Relaxed structures from a DFT study of O on N's site next to interstitial H in BN (P63/mmc); at the measured lattice

They can include metastable forms, forms that only their symmetry keeps from distorting, and reference structures, such as a clean host or a free molecule. Many lattices were held, and may come from another functional. Learned potentials proposed many of the starting structures, and made any amorphous part.

A supercell with the defect (84 B, 1 H, 83 N and 1 O atoms), relaxed in r2SCAN:
169
Lattice="-8.764 6.5056 -6.661 -8.764 6.5056 6.661 8.764 6.5056 -6.661" pbc="T T T"
B -1.265 12.319 -12.007
N -1.236 13.754 -11.611
O 0.099 11.529 -11.333
N -6.264 16.626 -8.36
B -6.264 9.396 -8.342
B -3.759 9.396 -8.324
B -1.255 9.396 -8.314
B 1.251 9.395 -8.311
B 3.756 9.395 -8.333
N -5.011 10.118 -8.325
N -2.506 10.118 -8.319
N -0.001 10.119 -8.316
N 2.503 10.119 -8.314
B -5.01 11.565 -8.324
B -2.505 11.565 -8.323
B -0.004 11.566 -8.309
N -6.263 12.288 -8.322
N -3.759 12.288 -8.322
N -1.254 12.287 -8.309
B -6.263 13.734 -8.329
B -3.758 13.733 -8.325
B -1.254 13.732 -8.323
N -5.011 14.457 -8.326
N -2.506 14.456 -8.322
B -5.011 15.902 -8.336
N -2.483 11.568 -5.06
N 0.023 11.573 -5.057
B -1.23 12.294 -5.056
N -1.229 13.74 -5.057
N -3.731 5.063 -4.994
N -1.229 5.066 -5.015
N 1.273 5.069 -4.999
N 6.271 5.07 -4.951
B -4.975 5.788 -4.962
B -2.478 5.789 -5.008
B 0.023 5.791 -5.01
B 2.527 5.793 -4.979
N -4.99 7.229 -4.981
N -2.483 7.233 -5.013
N 0.021 7.236 -5.014
N 2.525 7.239 -4.995
N 5.027 7.241 -4.976
B -6.247 7.944 -4.972
B -3.735 7.955 -5.009
B -1.23 7.958 -5.023
B 1.275 7.96 -5.012
B 3.782 7.961 -4.99
N -6.245 9.39 -4.996
N -3.737 9.398 -5.028
N -1.231 9.403 -5.039
N 1.274 9.406 -5.027
N 3.779 9.41 -4.996
B -9.996 10.129 -4.956
B -7.495 10.122 -4.976
B -4.991 10.116 -5.02
B -2.484 10.124 -5.044
B 0.022 10.127 -5.042
B 2.528 10.13 -5.017
N -9.992 11.578 -4.979
N -7.491 11.57 -4.991
N -4.988 11.564 -5.029
B -8.742 12.296 -4.982
B -6.238 12.288 -5.009
B -3.735 12.288 -5.044
N -8.738 13.747 -4.97
N -6.234 13.736 -4.997
N -3.733 13.735 -5.036
B -9.986 14.479 -4.962
B -7.483 14.454 -4.959
B -4.981 14.456 -5.005
B -2.48 14.46 -5.042
N -4.979 15.904 -4.98
N -6.229 5.057 -4.897
N 3.775 5.07 -4.946
B 5.034 5.791 -4.945
N -7.505 7.208 -4.924
B -8.766 7.954 -4.938
B 6.286 7.961 -4.944
N -8.743 9.403 -4.944
N -9.976 15.937 -4.923
N -7.477 15.905 -4.895
B -6.221 16.622 -4.918
B -7.457 5.78 -4.828
B -8.716 16.61 -4.828
N -1.258 12.29 -2.008
B -2.503 11.568 -1.866
B -0.009 11.569 -1.866
B -1.256 13.73 -1.867
B -1.254 9.399 -1.758
N -2.505 10.123 -1.782
N -0.003 10.123 -1.784
N -3.756 12.288 -1.783
B -3.756 13.733 -1.756
N -2.505 14.456 -1.782
B -2.504 2.888 -1.714
B -0.003 2.888 -1.717
N -3.756 3.613 -1.676
N -1.254 3.613 -1.7
N 1.248 3.612 -1.681
B -3.756 5.059 -1.661
B -1.253 5.059 -1.676
B 1.249 5.059 -1.669
N -7.513 5.782 -1.653
N -5.008 5.783 -1.652
N -2.505 5.783 -1.667
N -0.002 5.783 -1.669
B -7.513 7.229 -1.653
B -5.008 7.229 -1.66
B -2.505 7.229 -1.679
B -0.002 7.229 -1.681
N -8.765 7.951 -1.658
N -6.26 7.952 -1.66
N -3.756 7.953 -1.678
N -1.254 7.953 -1.697
N 1.249 7.953 -1.68
B -11.27 9.395 -1.662
B -8.765 9.396 -1.66
B -6.26 9.398 -1.671
B -3.755 9.4 -1.716
B 1.247 9.399 -1.72
N -12.523 10.119 -1.664
N -10.017 10.119 -1.659
N -7.513 10.119 -1.664
N -5.008 10.12 -1.7
B -15.031 11.565 -1.72
B -12.524 11.564 -1.667
B -10.018 11.564 -1.658
B -7.512 11.565 -1.665
B -5.007 11.566 -1.717
N -13.777 12.287 -1.68
N -11.271 12.287 -1.658
N -8.765 12.287 -1.658
N -6.26 12.288 -1.68
B -13.776 13.733 -1.68
B -11.271 13.732 -1.658
B -8.766 13.733 -1.655
B -6.26 13.733 -1.675
N -15.029 14.455 -1.697
N -12.523 14.455 -1.663
N -10.018 14.455 -1.655
N -7.513 14.456 -1.657
N -5.009 14.456 -1.696
B -6.26 5.059 -1.647
H -0.917 12.118 0.195
N -6.236 5.071 1.638
B -7.489 5.792 1.622
N -7.488 7.237 1.627
B -8.741 7.959 1.62
N -11.244 9.401 1.635
N -8.741 9.404 1.634
B -9.991 10.126 1.637
N -2.483 2.907 1.718
B -3.732 3.628 1.684
N -3.73 5.077 1.67
B -4.983 5.796 1.655
B -2.478 5.8 1.676
N -4.982 7.242 1.662
N -2.473 7.25 1.68
B -6.236 7.963 1.651
B -3.731 7.968 1.687
N -6.237 9.407 1.665
N -3.731 9.409 1.715
B -12.491 10.123 1.661
B -7.489 10.129 1.654
B -4.985 10.132 1.699
B -2.488 10.153 1.724
N -7.518 5.782 4.878
B -7.517 7.227 4.903
N -8.769 7.949 4.879
